Computed values

According to HSE06+D3, GeI3 (R-3) has an average volume per atom of 46.6 Å^3/atom.